Calculated properties

| formula | symmetry | system | method | remark | result |
|---|---|---|---|---|---|
| Al | Fm-3m, No. 225 | Pt randomly substituted for Al, 12.0 per 100 lattice sites, atoms at rest, averaged over directions | PBEsol + Kubo-Greenwood | - | residual resistivity ρ0 34.5 micro-ohm cm; residual electrical resistivity normalized by defect concentration 2.9 μΩ cm per % of sites |
| alpha-quartz GeO2 | P3121 | Si on Ge's site, charge 0, C2 symmetry, local vibrational mode: the 10th highest of 10, in a phonon gap | r²SCAN | its lab check passed, but had no case like this | change in harmonic wavenumber when the defect's silicon-28 atom is replaced by silicon-30 -1.9 cm⁻¹ |
| α-Al2O3 | - | complex of yttrium substituting for aluminum and yttrium substituting for aluminum, charge 0 | r²SCAN | such values missed their lab check, which had only other elements | initial-state Al 2p BE shift vs. pristine bulk (one atom, 2.4 Å from defect center) -0.09 eV; initial-state Al 2p BE shift vs. pristine bulk (one atom, 4.2 Å from defect center) -0.10 eV; initial-state Al 2p BE shift vs. pristine bulk (one atom, 4.3 Å from defect center) -0.13 eV |
| GaN | - | complex of sulfur substituting for nitrogen and lithium substituting for gallium, charge +1, spin 1, about Cs symmetry, nucleus: Ga with 4 N at 1.92 to 1.98 Å, 1.98 Å from the atom with the most spin, mean of 2 alike | HSE | the isotropic part lacks core polarization | ⁶⁹Ga A-tensor eigenvalue of least magnitude -45.4 MHz; gallium-69 hyperfine parameter along the principal axis of second-strongest coupling -51.7 MHz; largest-magnitude principal value of the ⁶⁹Ga hyperfine tensor -52.1 MHz |
| H2O adsorbed on silicon-terminated PtSi(011) (lattice axes b < a < c) with a precoverage of 15.8 Si per nm² | - | 1.58 nm² cell | r2SCAN+rVV10//rev-vdW-DF2 | the same calculation in rev-vdW-DF2 missed its lab check on clean surfaces; the surface itself rearranges; the search may have missed a lower arrangement of the layer | adsorption energy ΔE_ads (exothermic negative) -0.30 eV; change in adsorbate binding energy from the clean surface (positive = weakened, negative = strengthened) 0.41 eV |
| Ni | Fm-3m, No. 225 | free-standing (111) nanofilm (thickness 1.8 nm), 9 atomic layers | r2SCAN on rescaled PBEsol geometries | - | max. site magnetic moment 0.80 μ_B; minimum atomic magnetic moment m_min (negative when opposite to the largest moment) 0.72 μ_B; summed site magnetic moments Σm_i per 9-atom cell 6.82 μ_B |
| non-crystalline In-Ga oxide of metal composition In:Ga = 1:1 | - | O atom (neighbours In at 2.05 Å (which has 4 O), In at 2.16 Å (5 O), In at 2.31 Å (6 O), In at 2.35 Å (6 O); 2.18 Å from the defect) at an O vacancy (charge +2; the missing O was bonded to 3 In and 1 Ga; nearest metals In at 2.4 Å, In at 2.4 Å, Ga at 2.5 Å, In at 2.6 Å and Ga at 3.1 Å) | HSE06 ΔSCF on r2SCAN geometries | not checked against measurements; a learned potential made the glass; includes a lasting rearrangement of the glass; without the cell's charged background, about 0.2 eV higher per unit of positive charge | oxygen 1s core-level binding energy minus its mean value in the film without defects 0.06 eV |
| wurtzite Al0.67Sc0.33N(0001) capacitor with short-circuited Mo(110) electrodes | - | 8 cation planes thick, ordered alloy with zigzag chains of the rarer cation, bcc Mo strained to fit the film, abrupt single-domain model, with Hf in place of all the outermost cations at its top interface, polarized away from the top interface | PBEsol with a finer k-mesh on r2SCAN+rVV10 geometries | the same calculation in HSE06 missed its lab check | electron Schottky barrier height with polarization pointing away from the interface 0.74 eV; φBn at the interface where P points from the film into the electrode 1.17 eV; φBp at the interface where P points from the electrode into the film 2.08 eV; p-type SBH (polarization into the interface) 1.66 eV |
| Zr | P63/mmc, No. 194 | oxygen interstitial at an ⟨a⟩ edge dislocation with {10-10} glide plane, Burgers vector 1/3⟨11-20⟩, line along [0001], glide plane (1-100), one defect per 10.2 Å of line | GGA-PBEsol | - | dNN(O) in the bulk 2.24 Å; Löwdin charge of O in the bulk -0.54 e |
| bixbyite Y2O3 | - | complex of hafnium substituting for yttrium and calcium substituting for yttrium, charge +1, spin 1/2, on the Y site with 6 O at a mean 2.28 Å and the Y site with 6 O at a mean 2.28 Å, about C1 symmetry, nucleus: O with 3 Y at 2.24 to 2.29 Å and 1 Ca at 2.35 Å, 2.95 Å from the atom with the most spin | HSE | - | ¹⁷O HFC principal value Aii (lowest in magnitude) 1.67 MHz; intermediate-magnitude principal value of the ¹⁷O hyperfine tensor 1.71 MHz; principal component of A(¹⁷O) with the largest absolute value -12.1 MHz; core-polarization contribution to the ¹⁷O isotropic hyperfine coupling constant 3.77 MHz |
| the reaction NiCp2* → Ni(Cp)* + (Cp)* on Ni/Si-terminated NiSi(111) precovered with 7.8 Ni per nm² | - | 1.54 nm² cell | RPBE//rev-vdW-DF2 | an adsorbate's ring lies on the surface, and has nearly left its metal; the top lies below the separated reactants or products | reaction barrier measured from the adsorbed reactant -0.01 eV |
| Ir | Fm-3m, No. 225 | solute K atoms | r²SCAN | this method missed its lab check on differences between solutes | equilibrium activation energy for diffusion by the vacancy mechanism, relative to its most stable site 3.40 eV |
| gas-phase abstraction Mo(PhEt)2 + CH3 → Mo(cyclo[C(CH2CH2)CHCHCHCHCH])(PhEt) + CH4 | - | PhEt: ethylbenzene | ωB97X-D3(BJ) | - | Hirshfeld charge of Mo in the first product 0.24 e; interatomic distance R(C-H) of the newly created bond in the second product 1.10 Å; Mayer's bond order for the new carbon-hydrogen bond in the second-listed product 1.00; Hirshfeld charge of the carbon atom in the second product -0.17 e |
| monoclinic HfO2 | P21/c, No. 14 | complex of copper in an interstitial position and scandium substituting for hafnium, charge +1, spin 1/2, about C1 symmetry, nucleus: Hf with 7 O at 2.04 to 2.27 Å, 3.76 Å from the atom with the most spin | PBEsol on HSE06 geometries | hardly checked against measurements for such a metal; the isotropic part lacks core polarization | isotropic hyperfine coupling constant of ¹⁷⁷Hf 2.91 MHz; ¹⁷⁷Hf anisotropic hyperfine parameter b (A∥ = a + 2b) 0.94 MHz |
| gaseous HfH3 | - | name: hafnium trihydride | CCSD(T)//ωB97X-D3(BJ) | a ground state's spin is unsure; spin-contaminated | EA (adiabatic) 0.63 eV |
| Al-doped ZnSe (F-43m, 6.9×10²⁰ cm⁻³, 3.12% of Zn sites substituted) | - | periodic array of neutral dopants, at the undoped r2SCAN lattice, no spin-orbit coupling | HSE06 on r2SCAN geometries | this method missed its lab check | theoretical electron-induced band gap change in the pristine host (jellium model, equal carrier density) -0.075 eV |
| the reaction chd* → cyclo[CH2CHCHCHCHCH]* + H* on Rh(111) precovered with 2.5 Me-amd per nm² | - | 1.57 nm² cell, Me-amd: N,N'-dimethylacetamidinate, chd: 1,3-cyclohexadiene | optB88-vdW//rev-vdW-DF2 | the same calculation in rev-vdW-DF2 missed its lab check on clean surfaces' barriers; the clean surface's cell may differ in width; the clean surface's value is doubtful | ΔΔE_TS (covered − clean, each vs. gas phase) 0.76 eV |
| non-crystalline In-Ga oxide of metal composition In:Ga = 1:5 | - | O atom (bonded to 1 In and 2 Ga at 1.86 to 2.04 Å), defect-free, quenched sample 7 | r²SCAN | such values missed their lab check; a learned potential made the glass | ¹⁷O quadrupole coupling constant (C_Q) 5.17 MHz; electric-field-gradient (EFG) asymmetry η 0.33 |
| monoclinic Ga2O3 | - | complex of calcium substituting for gallium and aluminum substituting for gallium, charge 0, spin 1/2, on the Ga site with 6 O at a mean 2.00 Å and the Ga site with 6 O at a mean 2.00 Å, about C1 symmetry | PBEsol on HSE06 geometries | - | total net spin on aluminum atoms 0.00 electrons; total net spin on calcium atoms 0.00 electrons; total net spin on gallium atoms -0.01 electrons; total net spin on oxygen atoms 1.02 electrons |
| H interstitial in 1:1:1 (In:Ga:Mg) amorphous In-Ga-Mg oxide | - | 154-atom sample no. 6 | r²SCAN | a learned potential made the glass; the activation energy is too high, to judge by measurements on In-Ga-Zn oxides | Em (long-range, from the deepest site), q = +1 1.34 eV |
| interstitial O in amorphous In-Ga-Zn oxide (In:Ga:Zn = 2:1:1) | - | mean over sites | DD-PBE0 + transition-state theory with r2SCAN prefactors | a learned potential made the glass; not checked against measurements; it may sooner change its charge at most sites; a lower hop is often missed; leaves out hops that are too fast for the theory, which lowers the mean | log10 Γ for the lowest-barrier hop of the extra oxide ion, Γ in s⁻¹, q = -2, 400 °C 5.8 |
| monoclinic ZrO2(-111) hydroxylated to 4.5 bridged OH groups/nm² | - | C atom (bonded to 2 O, and to O and Zr of the surface) of intact adsorbed CO2, coverage 0.75 per nm² | r2SCAN on r2SCAN+rVV10 geometries | a bond of the surface opens | ground-state q_Bader(C) 2.27 e |
| InAl3As4 | P-43m, No. 215 | germanium substituting for aluminum, an ordered alloy | HSE | - | nearest-neighbour Ge–As distance, charge state +1 2.46 Å; Δr(Ge) from the lattice site, q = +1 0.00 Å; nearest-neighbour Ge–As distance, charge state -1 2.63 Å; Δr(Ge) from the lattice site, q = -1 0.03 Å |
| LiF(100) facet | - | ligand transfer F* + CF3COOH → CF3COO* + HF, which hands CF3COO to a top Li atom (originally bonded to 5 F), 1.18 nm² cell | rev-vdW-DF2//r2SCAN+rVV10 | not checked against measurements | reactant adsorption energy before reaction (negative means binding) -0.61 eV |